the homogeneous gas-phase protolytic reaction between SiBr3NH2 and NH3 producing SiBr2(NH2)2 and HBr was studied in transition-state theory with Eckart tunneling on PBE0-D3(BJ)//ωB97X-D3(BJ) (remark: the same calculation in ωB97M-V missed its lab check on rates), where its base-10 logarithm of the limiting high-pressure rate constant k∞ in cm³ molecule⁻¹ s⁻¹ at 100 °C equals -16.1, its base-10 logarithm of the limiting high-pressure rate constant k∞ in cm³ molecule⁻¹ s⁻¹ at 200 °C equals -15.8, its base-10 logarithm of the limiting high-pressure rate constant k∞ in cm³ molecule⁻¹ s⁻¹ at 300 °C equals -15.5 and its base-10 logarithm of the limiting high-pressure rate constant k∞ in cm³ molecule⁻¹ s⁻¹ at 400 °C equals -15.3. Within transition-state theory with Eckart tunneling on PW6B95-D3(BJ)//ωB97X-D3(BJ), gas-phase ligand exchange between Si(OCH3)4 and Zn(C2H5)2 to form Si(CH2CH3)(OCH3)3 and Zn(C2H5)(CH3O) (remark: not checked against measurements) is found to have a base-10 logarithm of the limiting high-pressure rate constant k∞ in cm³ molecule⁻¹ s⁻¹ at 100 °C of -27.0, a base-10 logarithm of the limiting high-pressure rate constant k∞ in cm³ molecule⁻¹ s⁻¹ at 200 °C of -24.8, a base-10 logarithm of the limiting high-pressure rate constant k∞ in cm³ molecule⁻¹ s⁻¹ at 300 °C of -23.3 and a base-10 logarithm of the limiting high-pressure rate constant k∞ in cm³ molecule⁻¹ s⁻¹ at 400 °C of -22.3. the gas-phase protolysis GeH4 + HBr → GeH3Br + H2 was studied in transition-state theory with Eckart tunneling on PBE0-D3(BJ)//ωB97X-D3(BJ) (remark: the same calculation in ωB97M-V missed its lab check on rates), where its base-10 logarithm of the limiting high-pressure rate constant k∞ in cm³ molecule⁻¹ s⁻¹ at 100 °C equals -32.3, its base-10 logarithm of the limiting high-pressure rate constant k∞ in cm³ molecule⁻¹ s⁻¹ at 200 °C equals -27.9, its base-10 logarithm of the limiting high-pressure rate constant k∞ in cm³ molecule⁻¹ s⁻¹ at 300 °C equals -25.0 and its base-10 logarithm of the limiting high-pressure rate constant k∞ in cm³ molecule⁻¹ s⁻¹ at 400 °C equals -22.9. the homogeneous gas-phase protolytic reaction between Al(CH3)2Cl and HBr producing Al(CH3)2Br and HCl was studied in transition-state theory with Eckart tunneling on ωB97M-V//ωB97X-D3(BJ) (remark: this method missed its lab check on rates; overstated, as the saddle lies below the reactants), where its base-10 logarithm of the limiting high-pressure rate constant k∞ in cm³ molecule⁻¹ s⁻¹ at 100 °C equals -12.8, its base-10 logarithm of the limiting high-pressure rate constant k∞ in cm³ molecule⁻¹ s⁻¹ at 200 °C equals -12.9, its base-10 logarithm of the limiting high-pressure rate constant k∞ in cm³ molecule⁻¹ s⁻¹ at 300 °C equals -12.9 and its base-10 logarithm of the limiting high-pressure rate constant k∞ in cm³ molecule⁻¹ s⁻¹ at 400 °C equals -12.9.